Task: estimate the HSE06@PBE result for a (1 1 0)-oriented orthorhombic ordered Mg<sub>0.5</sub>Zn<sub>0.5</sub>Te surface in Pmc2<sub>1</sub>, orthorhombic (11.6 Å thick layer).
Answer: calculated band gap 2.72 eV

Task: estimate the PET-OMat-S (machine-learned potential) result for a (0 0 1)-oriented tetragonal In surface in I4/mmm, tetragonal (9.0 Å thick layer).
Answer: surface energy 0.36 J/m²
As measured, In (I4/mmm) has a mean surface energy of 0.674 J/m² (high temperature, near melting point).

Task: estimate the PBEsol result for a (0 1 0)-oriented monoclinic NiAl<sub>3</sub> surface in C2/m, monoclinic (5.6 Å thick layer).
Answer: surface energy 1.40 J/m²

Task: estimate the PBEsol result for trigonal Cs<sub>2</sub>Rb<sub>2</sub>IrCuC<sub>4</sub> in P3m1, trigonal.
Answer: electron effective mass 0.39 electron masses